First-principles data

We ran rigid-ion Morse (force field) on tetragonal GeO2 (+1% uniaxial strain along [001]) and found that its energy relative to the unstrained cell is 1.330 meV/atom and its uniaxial stress, positive in tension is 4.495 GPa.

We ran MACE-MPA-0 (machine-learned potential) on Cs2MnSnTe4 (space group Fddd, orthorhombic) (+3.6% uniaxial strain along [010]) and found that its energy relative to the unstrained cell is 1.512 meV/atom and its uniaxial stress, positive in tension is 0.324 GPa.

When MoTi (space group C2/m, monoclinic) (+0.75% uniaxial strain along [001]) is calculated with EAM (force field), the energy relative to the unstrained cell is 0.353 meV/atom and the uniaxial stress, positive in tension is 0.898 GPa.

When In5P2As3 (space group Imm2) (+1.5% biaxial strain in the (010) plane, other dimensions held) is calculated with GFN1-xTB (tight binding), the energy relative to the unstrained cell is 4.817 meV/atom and the mean in-plane stress, positive in tension is 1.829 GPa.

We ran GGA-PBE on ordered Hg0.6Zn0.4Se0.4Te0.6 (space group R3m, rhombohedral) (+2.4% uniaxial strain along [11-20], other dimensions held) and found that its energy relative to the unstrained cell is 3.220 meV/atom and its uniaxial stress, positive in tension is 1.366 GPa.

We ran PET-OMat-S (machine-learned potential) on LiAsF6 (space group R-3) (+2.25% shear strain between [11-20] and [1-100]) and found that its energy relative to the unstrained cell is 0.319 meV/atom and its shear stress is 0.363 GPa.

We ran GGA-PBEsol on kesterite-type Cu2S4SnZn (+4.5% shear strain between [001] and [110]) and found that its energy relative to the unstrained cell is 5.371 meV/atom and its shear stress is 1.953 GPa.

We ran PET-MAD-S 1.6 (machine-learned potential) on AlN (+3.6% biaxial strain in the (0001) plane, other dimensions held) and found that its energy relative to the unstrained cell is 38.35 meV/atom and its mean in-plane stress, positive in tension is 15.25 GPa.